Calculated properties

orthorhombic Li2HOCl in Pnma, #62, +2.4% biaxial strain in (001), no Poisson relaxation
functional: DFT (PBEsol)
mean distance to the nearest neighbour: 1.635 Å
shortest distance from Li to its first shell of neighbours: 1.943 Å
longest distance from Li to its first shell of neighbours: 1.950 Å